DFT results

Carbon at an interstitial site in MgZn3Se4 (magnesium zinc selenide) [P-43m, cubic] (chemically ordered alloy) was studied in r2SCAN meta-GGA, where its distance from the C atom to its nearest neighbour, Se (charge +2) equals 1.88 Å, its distance from the C atom to its nearest neighbour, Se (charge 0) equals 1.83 Å and its distance from the C atom to its nearest neighbour, Se (charge -1) equals 1.90 Å.